{"compound": "CoLaZn₃", "space_group": "Pm3̄m", "method": "SevenNet-l3i5 (machine-learned potential)", "remark": "without LO-TO splitting", "highest optical phonon frequency at Γ [1/cm]": 368}
{"compound": "AuF₅Ga", "space_group": "P4/n", "method": "rVV10", "remark": "without LO-TO splitting", "highest optical phonon frequency at Γ [1/cm]": 564}
{"compound": "La₂LuMg₃N₃O₃", "space_group": "C2/m", "method": "SevenNet-0 (machine-learned potential)", "remark": "without LO-TO splitting", "highest optical phonon frequency at Γ [1/cm]": 552}
{"compound": "Ge₃Hf₄Mo", "space_group": "I4/mcm", "method": "PET-MAD-S 1.6 (machine-learned potential)", "remark": "without LO-TO splitting", "highest optical phonon frequency at Γ [1/cm]": 264}
{"compound": "ordered Mg₀.₇₅Zn₀.₂₅Se₀.₅Te₀.₅", "space_group": "R3m", "method": "PET-OMat-S (machine-learned potential)", "remark": "without LO-TO splitting", "highest optical phonon frequency at Γ [1/cm]": 302}
{"compound": "Ni₇Ta₂", "space_group": "C2/m", "method": "SevenNet-l3i5 (machine-learned potential)", "remark": "without LO-TO splitting", "highest optical phonon frequency at Γ [1/cm]": 389}
{"compound": "BiBr₆CsSn", "space_group": "P312", "method": "PBEsol", "remark": "without LO-TO splitting", "highest optical phonon frequency at Γ [1/cm]": 157}
{"compound": "Nb2VCr", "space_group": "P4/mmm", "method": "MACE-MPA-0 (machine-learned potential)", "remark": "without LO-TO splitting", "highest optical phonon frequency at Γ [1/cm]": 241}
{"compound": "Sb₃Te₄", "space_group": "P6₃/m", "method": "PET-OMAD-S (machine-learned potential)", "remark": "without LO-TO splitting", "highest optical phonon frequency at Γ [1/cm]": 162}
{"compound": "CdBi2S4", "space_group": "R-3m", "method": "PET-MAD-S 1.6+D3(BJ) (machine-learned potential)", "remark": "without LO-TO splitting", "highest optical phonon frequency at Γ [1/cm]": 270}
{"compound": "Co₃Hf₂Mn", "space_group": "P6₃/mmc", "method": "PET-OMat-S (machine-learned potential)", "remark": "not the ground state; without LO-TO splitting", "highest optical phonon frequency at Γ [1/cm]": 314}
{"compound": "SiTaV", "space_group": "I4/mmm", "method": "PET-OMAD-S (machine-learned potential)", "remark": "without LO-TO splitting", "highest optical phonon frequency at Γ [1/cm]": 402}